Computed values

Q: What does HSEsol give for As1 K1 Na2 [#59]?
A: The calculated minimum direct energy gap is 0.63 eV, the calculated E_g^SOC is 0.60 eV, the mass density is 2.28 g/cm³ and the E_compound − E_competing phases is 23 meV atom⁻¹.

Task: estimate the HSE06 result for Cu1 P2 S6 Y1 [#4].
Answer: calculated minimum direct energy gap 3.35 eV and calculated E_g^SOC 3.30 eV

Task: estimate the HSE06 result for NaCuReCl6 [P21].
Answer: calculated minimum direct energy gap 2.52 eV and calculated E_g^SOC 2.35 eV

Q: What does HSE06 give for Lu3Al3Ti2O12 [Ia-3d]?
A: The calculated minimum direct energy gap is 2.92 eV and the calculated E_g^SOC is 2.92 eV.

Q: What does HSE06 give for Mg1 Ni1 O6 Y2 [#14]?
A: The calculated minimum direct energy gap is 3.13 eV.

Task: estimate the HSE06 result for As1 Ca3 Sb1 [#62].
Answer: calculated minimum direct energy gap 1.66 eV and calculated E_g^SOC 1.57 eV

Q: What does r2SCAN+U give for Ba1 Ni4 O8 [#166]?
A: The calculated minimum direct energy gap is 0.48 eV.

Task: estimate the HSE06 result for Li2TiN2 [P42/nmc].
Answer: calculated minimum direct energy gap 3.62 eV